BaCaTi2O6 (space group Fm-3m) (-1.5% equibiaxial strain in (111)) was studied in r²SCAN+SOC, where its theoretical band-gap energy equals 2.2 eV.
Within PBE, MnCd3 (space group P4/mmm) is found to have a near-Fermi-level density of states (DOS, window half-width ≈ 0.4 eV) of 0.481 states/eV per atom and a maximum local spin moment of 4.227 μ_B.